Calculated properties

| compound | symmetry | system | functional | remark | result |
|---|---|---|---|---|---|
| BN | P6_3mc | WZ, [10-10] tension, other σij = 0 | r2SCAN | this method missed its lab check | ideal strength in tension (first peak of the true stress vs. strain curve) 66.2 GPa; ideal strength normalized by Young's modulus 0.070 |
| Ru | Fm-3m | stretched along [100] with all other stress components relaxed to a constant 8 GPa hydrostatic pressure, stress and strain in excess of their hydrostatic values | r2SCAN | not checked against measurements; in r2SCAN an instability sets in before the peak | ideal strength in tension (first peak of the true stress vs. strain curve) 54.3 GPa; ε_eng at peak tensile stress 25 % |